Computed values

## 4H-SiC, defect pair of a carbon vacancy and an aluminum-on-silicon substitution (V_C–Al_Si), on the hexagonal site of C and the quasi-cubic site of Si, magnetic moment 0 μB at charge +1 and 1 μB at charge 0, metastable configuration at charge +1
DD-r²SCAN results
remark: from an extrapolated curve; such barriers missed their lab check, and real ones can be far lower
classical capture barrier from the configuration-coordinate curves (electron capture at charge +1): 0.70 eV